transition-state theory on rev-vdW-DF2//r2SCAN+rVV10 (no better than guessing on published processes) run on clean W(110) vs. a-Si3N4 bearing 4.3 NH2/nm² and 4.3 NH/nm², initial uptake of dichlorobis(cyclopentadienyl)hafnium after the inhibitor bis(dimethylamino)dimethylsilane (100 Pa; a full layer wherever it stays), P_prec = 10 Pa (remark: this method missed its lab check on sticking probabilities; first steps on ideal surfaces, not a film's selectivity; one patch of a glass that a learned potential made; the reference surface relaxed to a lower form; the slab has a lower form; this approach missed its lab check on selectivity; uptake on W(110) may be too high) finished: log10 of the uptake rate on W(110) over that on Si3N4 (150 °C) = -10.3, log10 of the uptake rate on W(110) over that on Si3N4 (250 °C) = -8.6, log10 of the uptake rate on W(110) over that on Si3N4 (350 °C) = -7.2
r2SCAN-D4//ωB97X-D3(BJ) run on gas-phase dissociative ionization e⁻ + Ta(NtBu)Cl → TaCl + NtBu⁺ (rearranged) + 2 e⁻ (remark: not checked against measurements; includes a large, rough spin-orbit shift; a ground state's spin is unsure) finished: thermochemical threshold energy at 0 K = 12.00 eV
LDA on r2SCAN+rVV10 geometries run on freestanding HfO2 membrane with (001) faces and 6 cation layers, derived from the monoclinic P21/c polymorph, 2×1 cell, bare, doped with 2 Al for Hf and 1 O vacancy per 53 Å² cell, dopants in the second cation layer (remark: the same calculation in r2SCAN+rVV10 missed its lab check) finished: segregation energy from the film's middle (negative if favorable) = -0.360 eV per Al
LAK ΔSCF on r2SCAN geometries run on a-InGaZnO4 (low density, 5.24 g/cc), O atom (of a hydroxyl; neighbours In at 2.17 Å (which has 6 O), In at 2.17 Å (6 O); H at 0.973 Å; 0.97 Å from the defect) at interstitial H (charge +1; as a hydroxyl; nearest metals In at 2.4 Å, In at 2.6 Å, Ga at 2.9 Å, Ga at 3.0 Å and Zn at 3.2 Å) (remark: a learned potential made the glass; without the cell's charged background, about 0.2 eV higher per unit of positive charge) finished: core-level O 1s binding-energy shift (relative to its element's mean in the defect-free film) = 1.58 eV
ωB97M-V//r2SCAN+rVV10 run on [Al(NMe2)3]2 adsorbed on α-cristobalite SiO2(101) with 4.9 single silanols per nm², coverage 0.61 per nm², intact (remark: the same calculation in r2SCAN+rVV10 missed its lab check) finished: adsorption energy (negative if bound) = -1.35 eV
DD-PBE0 on HSE06 geometries run on baddeleyite-type HfO2, Ru(Hf), charge +1, spin 3/2, about C1 symmetry, nucleus: Ru with 6 O at 1.87 to 2.06 Å, part of the defect and with the most spin finished: net spin on the atom (in its Voronoi cell) = 2.141 electrons
transition-state theory on optB88-vdW//r2SCAN+rVV10 run on amorphous Al2O3 with 7.2 OH per nm², MoCl5 adsorbed on a full inhibitor layer of hexafluoroacetylacetone (enol) (bound by Hhfac + OH* → C5HO2F6* + H2O; 2.7 per nm²), less one molecule per cell,, 1.11 nm² cell, gas at 10 Pa (remark: not checked against measurements; one patch of a glass that a learned potential made; the slab has a lower form; with estimated vibrations) finished: log10 of the equilibrium fractional coverage by the intact molecule, ignoring reactions (400 °C) = -7.0
HSE06 on r2SCAN geometries run on a-In–Ga–Zn–O with cation ratio In:Ga:Zn = 2:1:1, O atom (bonded to 2 In and 1 Zn; to 2 In, 1 Ga and 1 Zn without the defect; 3.56 Å from the defect) at interstitial H (charge -1; as a hydroxyl; nearest metals Zn at 2.1 Å, Zn at 2.3 Å, Ga at 2.3 Å, In at 2.7 Å and In at 3.0 Å) (remark: such values missed their lab check; a learned potential made the glass; it may ionize in a larger cell; metals trap two of the electrons, and in HSE06 such forms are almost never as stable as charge +1) finished: quadrupole coupling C_Q of ¹⁷O = 4.22 MHz
PBEsol run on Sc-substituted wurtzite AlN (16.7% cation-site substitution), (0001) film, -3% biaxial strain, Al40Sc8N48 SQS cell, homogeneous polarization switching via the h-BN-like structure (remark: not checked against measurements) finished: switching barrier = 540.8 meV per formula unit, energy of the reversed state relative to the start, with the dopants left in place = 1.3 meV per formula unit
r2SCAN+rVV10 run on clean AlAs(110) surface, neutral C atom on As's site, 1.36 nm² slab cell finished: Bader charge of the C atom (in the top atomic layer) = -2.30 e, Bader charge of the C atom (in the second atomic layer) = -2.94 e, Bader charge of the C atom (in the third atomic layer) = -2.92 e, Bader charge of the C atom (in the fourth atomic layer) = -2.92 e, Bader charge of the C atom (in the sixth atomic layer) = -2.92 e
r2SCAN run on Mg-doped Σ13 (320)[001] symmetric tilt grain boundary in fcc Cu, solute coverage of one atom per 0.69 nm² (remark: only its sign was checked against measurements) finished: Rice-Wang change in the work of separation per solute atom (negative if embrittling) (solute at its most stable site on either fracture surface) = -0.19 eV, change in the work of separation per area (solute at its most stable site on either fracture surface) = -0.04 J/m²
r2SCAN+rVV10//rev-vdW-DF2 run on an adlayer of NO on Co/Si-terminated CoSi(100), 1.17 nm² cell (remark: not checked against measurements; the slab's lower magnetic state isn't used) finished: mean adsorption energy per adsorbate (negative if bound) (0.9 per nm²) = -2.53 eV, mean adsorption energy per adsorbate (negative if bound) (3.4 per nm²) = -2.50 eV, mean adsorption energy per adsorbate (negative if bound) (5.1 per nm²) = -2.41 eV, mean adsorption energy per adsorbate (negative if bound) (6.8 per nm²) = -2.16 eV, mean adsorption energy per adsorbate (negative if bound) (8.5 per nm²) = -1.93 eV, mean adsorption energy per adsorbate (negative if bound) (13.7 per nm²) = -1.39 eV
ωB97X-D3(BJ) run on gaseous YI2, name: yttrium diiodide finished: Y-I distance (center to ligand) = 2.738 Å, I-Y-I angle = 138 degrees
PBE0-D3(BJ)//ωB97X-D3(BJ) run on gas-phase protolysis Ir(acac)(cod) + N2H4 → Ir(NH2NH)(cod) + Hacac, Hacac: acetylacetone (enol), acac: acetylacetonate, cod: 1,5-cyclooctadiene (remark: the same calculation in ωB97M-V missed its lab check on activation energies; the saddle lies below the separated products) finished: activation enthalpy at 298 K (from separated reactants, singlet path) = 64.5 kJ/mol
PBEsol run on (La, Ta) co-doped monoclinic ZrO2 (P21/c) with 12.5% La and 12.5% Ta on the cation sites, cell and ions relaxed to zero stress, single Zr24La4Ta4O64 SQS cell (remark: not checked against measurements; the polar phase is strongly distorted) finished: energy relative to the polar Pca21 phase = -5.9 meV per formula unit
r2SCAN-D4//ωB97X-D3(BJ) run on Si(SiH3)⁻ + SiH3 channel of dissociative attachment to Si(SiH3)2 in the gas phase (remark: not checked against measurements) finished: thermochemical threshold energy at 0 K = 0.59 eV
r2SCAN on HSE06 geometries run on diamond cubic Si, C(Si)-V(Si) pair, charge -1, spin 1/2, about Cs symmetry, nucleus: Si with 3 Si at 2.37 to 2.49 Å, 3.66 Å from the atom with the most spin, mean of 2 alike (remark: the isotropic part lacks core polarization) finished: isotropic ²⁹Si hyperfine coupling a = -36.5 MHz, axial ²⁹Si hyperfine coupling b (A∥ = a + 2b) = -1.99 MHz
RPBE//rev-vdW-DF2 run on the reaction Nb(CH3)2* → Nb(CH3)* + CH3* on Si-terminated NbSi2(10-12) (remark: a bond is so stretched that an adsorbate may be little more than its pieces; the top lies below the separated reactants or products) finished: activation barrier from the adsorbed reactant = -0.06 eV
r2SCAN run on beta-Si3N4 [P63/m], Si(i), charge state +2 finished: Bader charge of Si (one atom 3.2 Å from the defect's centre) = 3.07 e
B2GP-PLYP-D3(BJ)//ωB97X-D3(BJ) run on the gas-phase dissociation Ga(allyl) → Ga + allyl (remark: not checked against measurements) finished: bond dissociation energy at 0 K = 2.32 eV
r2SCAN+rVV10 run on Si(001)-(2×1)-Cl surface, reaction Ge (second layer) + Si (top layer) → Ge (top layer) + Si (second layer) (direct exchange between the top two layers; the two bonded atoms swap places directly, with no adatom or vacancy to help), 2.36 nm² slab cell (remark: not checked against measurements) finished: reaction energy = 0.35 eV
PBEsol run on wurtzite GaN with Mg on 16.7% of the cation sites and Ti on 16.7% of the cation sites, (0001) film at -2% biaxial strain, one quasi-random Ga32Mg8Ti8N48 cell, single domain (remark: the same calculation in r2SCAN+rVV10 missed its lab check) finished: piezoelectric constant d33,f of a clamped film (along its normal) = 2.28 pm/V
B3LYP-D4/C-PCM run on TS2 for Si–O bond cleavage in SiF3-OSiF3 (SiO2 cluster model) by aqueous OH⁻, 3 further explicit waters, etchant at 1 mol/L, associative path; at this point: Si-O breaks finished: Si-O distance (bond to the leaving group) = 2.678 Å, magnitude of the imaginary frequency = 62 cm-1
ωB97M-V//ωB97X-D3(BJ) run on gas-phase dissociative ionization e⁻ + HfCl2(OMe)2 → HfCl(OMe)2 + Cl⁺ + 2 e⁻ (remark: not checked against measurements) finished: thermochemical threshold energy at 0 K = 18.35 eV
RPBE ΔSCF on r2SCAN+rVV10 geometries run on adsorbate-free Mo(110), surface Mo atom (bonded to H and 10 Mo, and to Ge of the adsorbate; level with the adsorbate-free surface's top heavy atom; one of 3 alike) beside reacted GeH4 (split into GeH (on Mo) and 3 × H (on Mo)), 0.89 nm⁻² coverage (remark: its lab check passed, but had no case like this; other products may be lower) finished: core-level Mo 3d5/2 binding energy (from the Fermi level, calibrated to one measured line) = 227.69 eV, core-level Mo 3d5/2 binding-energy shift (relative to the substrate's own line) = -0.20 eV
ωB97X-D3(BJ) run on MoI4···SiH3 pre-reaction complex for gas-phase abstraction leading to MoI3 + SiH3I, spin quartet finished: entropy at 298 K and 1 bar relative to the separated reactants = -154.9 J/(mol K), Mo-Si distance (additional bond between the two reactants) = 2.72 Å, Mo-Si Mayer bond order (additional bond between the two reactants) = 0.48, I-Si distance (additional bond between the two reactants) = 3.17 Å, I-Si Mayer bond order (additional bond between the two reactants) = 0.15, total Hirshfeld charge on the first reactant's atoms = 0.05 e
HSE06 on r2SCAN geometries run on a-In–Ga–Zn–O with cation ratio In:Ga:Zn = 2:1:2, Zn atom (bonded to 4 O; 3.62 Å from the defect) at an O vacancy holding one H (charge -1; as H on metal; the missing O was bonded to 2 In and 2 Zn; nearest metals Zn at 2.0 Å, In at 2.1 Å, In at 2.3 Å, Zn at 2.4 Å and Ga at 2.7 Å) (remark: such values missed their lab check; a learned potential made the glass; it may ionize in a larger cell; metals trap two of the electrons, and in HSE06 such forms are almost never as stable as charge +1; the sign means little, as η is near 1) finished: quadrupole coupling C_Q of ⁶⁷Zn = 29.4 MHz
r2SCAN + Kubo-Greenwood on PBEsol geometries run on amorphous-phase Cu80C20, liquid-quenched, without atomic vibrations (remark: this method missed its lab check on glasses; some light atoms bonded to each other; not fully relaxed; a learned potential made the glass) finished: residual resistivity = 140 μΩ cm
scalar-relativistic PBE0 run on an isolated pair of neutral O and Ta atoms, lowest electronic state found, relative to the separate atoms (remark: not checked against measurements; lacks spin-orbit coupling, which matters here) finished: interaction energy (1.4 Å apart) = -4.145 eV, interaction energy (1.5 Å apart) = -6.671 eV
B2GP-PLYP-D3(BJ)//ωB97X-D3(BJ) run on gas-phase ion-pair formation e⁻ + WF5(OSiMe3) → WF5⁻ + OSiMe3⁺ (rearranged) + e⁻ (remark: not checked against measurements) finished: thermochemical threshold energy at 0 K = 8.57 eV
HSE06 on r2SCAN geometries run on SiC [P63mc], stacking fault with Zhdanov notation (1,2) on (0001), polytype 4H, Zhdanov numbers along the outward normal of the Si face, one fault per 48 Å (remark: a shift away from the gap comes only from the repetition) finished: theoretical band gap narrowing = -0.022 eV, valence band edge relative to the perfect crystal's = 0.009 eV, conduction band edge relative to the perfect crystal's = 0.031 eV
LAK ΔSCF on r2SCAN geometries run on TiN(001)/m-ZrO2(010)/TiN(001) stack with 5.5 extra O atoms per nm², O atom (bonded to 2 Ti at 1.99 to 2.14 Å and 2 Zr at 2.17 to 2.23 Å; 1.8 Å into the monoclinic ZrO2(010) from the electrode's outer plane) in a stack (remark: atoms' shifts narrowly missed their lab check; one small model of the interface; the oxide's binding energies are probably too high) finished: core-level O 1s binding energy (from the Fermi level, calibrated to one measured line) = 530.16 eV